Simulation summary

Q: What does r²SCAN give for tetragonal FeMn<sub>3</sub>Pt<sub>12</sub> (space group P4/mmm)?
A: The magnetisation is 0.91 T and the spin polarisation at Fermi level is 24 %.

Task: estimate the r²SCAN result for tetragonal Cu<sub>4</sub>GeLa<sub>2</sub>Sn<sub>3</sub> (space group P-4m2).
Answer: permittivity at 633 nm (ε1) -0.20 and permittivity at 633 nm (ε2) 18

Task: estimate the r²SCAN result for SrAu3Ga (space group P63/mmc).
Answer: interband ε2 (0.5 eV) 51, interband ε2 (0.75 eV) 30, interband ε2 (1 eV) 46, interband ε2 (1.25 eV) 37, interband ε2 (1.5 eV) 29 and interband ε2 (2 eV) 15

Q: What does r2SCAN+rVV10 give for rhombohedral Al<sub>2</sub>La<sub>2</sub>Se (space group R-3m)?
A: The interband ε2 (0.5 eV) is 31, the interband ε2 (0.75 eV) is 28, the interband ε2 (1 eV) is 22, the interband ε2 (1.25 eV) is 18, the interband ε2 (1.5 eV) is 22 and the interband ε2 (2 eV) is 13.